Simulation summary

formula; space group; theory; result
La2NiIr4P3 (lanthanum nickel iridium phosphide); P-4m2; r2SCAN; "magnitude of the Ni spin magnetic moment with spin-orbit coupling 0.42 μB; total spin magnetic moment with spin-orbit coupling 0.49 μB per formula unit"
Ta-V-Mn compound Ta6VMn5; Cmmm; r2SCAN; "magnitude of the V spin magnetic moment with spin-orbit coupling 1.12 μB; total spin magnetic moment with spin-orbit coupling 1.81 μB per formula unit"
Fe5Pt4; I4/mmm; r2SCAN; "magnitude of the Fe spin magnetic moment with spin-orbit coupling 3.21 μB; magnitude of the Pt spin magnetic moment with spin-orbit coupling 0.36 μB; total spin magnetic moment with spin-orbit coupling 16.81 μB per formula unit"
K2NpGeSe4; P2/m; r2SCAN+rVV10; magnitude of the Np spin magnetic moment with spin-orbit coupling 2.91 μB
K2ReBr2Cl4; C2/m; r2SCAN+rVV10; magnitude of the Re spin magnetic moment with spin-orbit coupling 1.78 μB
Ni-Pt compound Ni4Pt3; Immm; r2SCAN; "magnitude of the Ni spin magnetic moment with spin-orbit coupling 0.90 μB; magnitude of the Pt spin magnetic moment with spin-orbit coupling 0.39 μB; total spin magnetic moment with spin-orbit coupling 4.47 μB per formula unit"
Cm3Os2O10; P-1; r2SCAN; "magnitude of the Cm spin magnetic moment with spin-orbit coupling 6.20 μB; magnitude of the Os spin magnetic moment with spin-orbit coupling 0.23 μB"
NiPt3B; R-3m; r2SCAN; magnitude of the Ni spin magnetic moment with spin-orbit coupling 1.14 μB
TlCu(SeO4)(OH); P21/m; r2SCAN+U; magnitude of the Cu spin magnetic moment with spin-orbit coupling 0.73 μB
CsLiUCl5 (cesium lithium uranium chloride); C2/c; r2SCAN+U; "magnitude of the U spin magnetic moment with spin-orbit coupling 2.61 μB; total spin magnetic moment with spin-orbit coupling 2.90 μB per formula unit"
RbGdZnTe3 (rubidium gadolinium zinc telluride); Cmcm; r2SCAN+rVV10; magnitude of the Gd spin magnetic moment with spin-orbit coupling 6.99 μB
Cs2Ac2PuO6 (cesium actinium plutonium oxide); C2/m; r2SCAN; "magnitude of the Pu spin magnetic moment with spin-orbit coupling 3.39 μB; total spin magnetic moment with spin-orbit coupling 3.86 μB per formula unit"
K3Y2PaS6 (potassium yttrium protactinium sulfide); C2/m; r2SCAN+rVV10; magnitude of the Pa spin magnetic moment with spin-orbit coupling 0.95 μB
Rb2NiSnBr6 (rubidium nickel tin bromide); Fm-3m; r2SCAN+U+rVV10; magnitude of the Ni spin magnetic moment with spin-orbit coupling 1.55 μB
CsRb2PuF6 (cesium rubidium plutonium fluoride); P21/c; r2SCAN+U; "magnitude of the Pu spin magnetic moment with spin-orbit coupling 4.22 μB; total spin magnetic moment with spin-orbit coupling 4.86 μB per formula unit"
K2AgUCl8; P2/m; r2SCAN+U; "magnitude of the U spin magnetic moment with spin-orbit coupling 1.03 μB; total spin magnetic moment with spin-orbit coupling 0.93 μB per formula unit"
CuAmBr6 (copper americium bromide); C2/m; r2SCAN+U+rVV10; "magnitude of the Cu spin magnetic moment with spin-orbit coupling 0.47 μB; magnitude of the Am spin magnetic moment with spin-orbit coupling 5.19 μB; magnitude of the Br spin magnetic moment with spin-orbit coupling 0.14 μB; total spin magnetic moment with spin-orbit coupling 3.91 μB per formula unit"
Hf-Nb-Fe-Al compound Hf2NbFe8Al; R3m; r2SCAN; "magnitude of the Hf spin magnetic moment with spin-orbit coupling 0.51 μB; magnitude of the Nb spin magnetic moment with spin-orbit coupling 0.85 μB; total spin magnetic moment with spin-orbit coupling 14.95 μB per formula unit"
Nb-Mn-Pt compound Nb2Mn3Pt4; C2/m; r2SCAN; magnitude of the Nb spin magnetic moment with spin-orbit coupling 0.66 μB
Pu(TeO3)2; P21/c; r2SCAN; "magnitude of the Pu spin magnetic moment with spin-orbit coupling 3.39 μB; total spin magnetic moment with spin-orbit coupling 3.84 μB per formula unit"
Tl3Mn2USe6; C2/m; r2SCAN+rVV10; "magnitude of the Mn spin magnetic moment with spin-orbit coupling 4.38 μB; magnitude of the U spin magnetic moment with spin-orbit coupling 1.46 μB; total spin magnetic moment with spin-orbit coupling 10.92 μB per formula unit"
Ra4AmO5 (radium americium oxide); I4; r2SCAN; magnitude of the Am spin magnetic moment with spin-orbit coupling 5.41 μB
Tl2SrVCl6 (thallium strontium vanadium chloride); R-3; r2SCAN+U+rVV10; magnitude of the V spin magnetic moment with spin-orbit coupling 2.48 μB
MnPt2Au6; C2/m; r2SCAN; magnitude of the Mn spin magnetic moment with spin-orbit coupling 4.25 μB